compound & space group & case & theory & remark & result \\
\hline
4H-silicon carbide & P6$_3$mc, #186 & silicon-site vanadium adjacent to silicon-site beryllium, 4H polytype, charge -2, spin 1/2, on the hexagonal site of Si and the quasi-cubic site of Si, about Cs symmetry, nucleus: Si with 4 C at 1.87 to 1.91 Å, 3.21 Å from the atom with the most spin, mean of 2 alike & HSE06 & - & net spin on the atom (in its Voronoi cell) 0.008 electrons; net s spin on the atom (in its PAW sphere) 0.003 electrons; net p spin on the atom (in its PAW sphere) 0.004 electrons \\
bare (100)-oriented TiN surface & - & ordered monolayer of the sulfonic acid C10H5F17O3S (R-SO3H → RSO3* + ½ H2, R = 1H,1H,2H,2H-perfluorodecyl) & BEEF-vdW on rev-vdW-DF2 geometries & this kind of calculation missed its lab check & packing density with the lowest energy per molecule (out of 2.8, 3.2 and 3.74) 2.80 molecules/nm² \\
rutile stannic oxide & P4$_2$/mnm, #136 & tin-site osmium, N↑ − N↓ equivalent to 2 μB at q = +2 and 3 μB at q = +1, higher-lying local minimum at q = +2 & DD-r2SCAN & such values missed their lab check & relaxation energy (charge +2, from the geometry of charge +1) 0.84 eV; Huang Rhys factor (charge +2, from the geometry of charge +1) 16; effective phonon energy (charge +2, along the +2/+1 configuration coordinate) 44 meV; relaxation energy (charge +1, from the geometry of charge +2) 0.93 eV; Huang Rhys factor (charge +1, from the geometry of charge +2) 18; effective phonon energy (charge +1, along the +2/+1 configuration coordinate) 45 meV \\
gaseous Ga(NHMe) & - & name: (methylamido)gallium & binary-encounter-Bethe (BEB) theory on Hartree-Fock orbitals with an ωB97M-V threshold & this method missed its lab check & peak total electron-impact ionization cross section 8.95 Å² \\
amorphous In-Ga-Zn-O (In:Ga:Zn = 1:2:1) & - & O atom (bonded to 1 In, 2 Ga and 1 Zn; 2.82 Å from the defect) at interstitial H (charge -1; as H on metal; nearest metals Zn at 1.6 Å, Zn at 1.8 Å, Zn at 2.9 Å, In at 3.3 Å and Ga at 3.5 Å) & r²SCAN & such values missed their lab check; a learned potential made the glass; usually not the lowest form at this charge; includes a lasting rearrangement of the glass & quadrupole coupling C_Q of ¹⁷O 3.02 MHz; field-gradient asymmetry η 0.89 \\
α-gallium(III) nitride & - & gallium-site boron adjacent to nitrogen-site arsenic, charge +1, Cs symmetry, local vibrational mode: the 2nd highest of 7 & HSE06 at r2SCAN's lattice & - & harmonic wavenumber 846 cm-1 \\
c-silicon & - & lithium interstitial adjacent to a substitutional zinc impurity, defect charge 0, electron spin 1/2, point symmetry ~C1 & r2SCAN on HSE06 geometries & probably depends on the cell's size & net spin on all the Li atoms 0.01 electrons; net spin on all the Si atoms 0.92 electrons; net spin on all the Zn atoms 0.07 electrons \\
β-silicon nitride & - & silicon-site scandium, charge 0, spin 1/2, about Cs symmetry, nucleus: Si with 4 N at 1.71 to 1.74 Å, 1.74 Å from the atom with the most spin, the lower in isotropic coupling's size of 2 such & DD-PBE0 on HSE06 geometries & the isotropic part lacks core polarization & isotropic ²⁹Si hyperfine coupling a 24.2 MHz; axial ²⁹Si hyperfine coupling b (A∥ = a + 2b) 0.33 MHz \\